Simulation summary

FePd (#141), biaxially strained by +1% in the (001) plane by DFT (LDA) -> near-Fermi-level density of states (DOS, window half-width ≈ 0.2 eV) 1.042 states/eV per atom, mean Fermi velocity ⟨vF⟩ 2.882 10⁵ m/s, electron spin polarization in an energy window around EF -71.08 %, largest local magnetic moment (spin contribution) 2.727 μB, elastic strain energy 1.866 meV atom⁻¹, mean in-plane normal stress in the tension-positive convention 2.249 GPa; vs experiment: unstrained FePd (CuAuI type, P4/mmm): ordered moment = 2.85 μB (for Fe)
BaSrMg4In2Ga2 (#38) by HISS -> calculated bandgap energy 0.0 eV
NiCu2Si (#139) by MACE-MPA-0 (machine-learned potential) -> polycrystalline shear modulus in the Voigt-Reuss-Hill approximation 39.90 GPa, E_Hill 110.8 GPa, elastic tensor component C11 196.2 GPa, elastic tensor component C12 187.5 GPa, elastic tensor component C13 124.1 GPa, elastic tensor component C33 232.4 GPa
Cu2HgBr2I2 (P1) by HSE03+SOC -> effective mass of electrons 0.27 m0
K3InI4 (#139), uniaxially strained by +3% along [100], zero transverse strain by hybrid DFT (HSE06) -> calculated bandgap energy 2.9 eV
Na2Ag2Cl3Br (#123) by DFT (PBEsol) -> cell volume per atom 22 Å³/atom
TiPdGe (#62) by MS2 -> calculated bandgap energy 0.0 eV
SrMgSb (I4/mmm), at 2 GPa by SOGGA -> cell volume per atom 27 Å³/atom
Cs2AuH5 (#107) by CAM-B3LYP -> calculated bandgap energy 5.0 eV
CaZnP (#12), under uniaxial strain of +2% in the [010] direction by hybrid DFT (HSE06) -> lowest Γ-point phonon frequency excluding acoustic modes (imaginary reported as negative) 122.7 cm-1
WZnAl2 (#119) by SevenNet-0 (machine-learned potential) -> elastic tensor component C11 167.3 GPa, elastic tensor component C12 192.3 GPa, elastic tensor component C13 149.8 GPa, elastic tensor component C33 265.6 GPa, elastic tensor component C44 50.16 GPa
Sr2CoIrIn4 (#38) by r²SCAN+rVV10 -> near-Fermi-level density of states (DOS, window half-width ≈ 0.2 eV) 0.645 states/eV per atom